bixbyite diindium trioxide in Ia-3, Mg atom occupying an In lattice site, charge 0, spin 1/2, on the In site with 6 O at a mean 2.19 Å, about C2 symmetry, nucleus: In with 5 O at 2.12 to 2.21 Å, 2.51 Å from the atom with the most spin, mean of 2 alike
functional: DD-PBE0 on HSE06 geometries
remark: a lower, rearranged state exists
¹¹⁵In nuclear quadrupole coupling constant: -116 MHz
Voronoi spin population of the atom: -0.001 electrons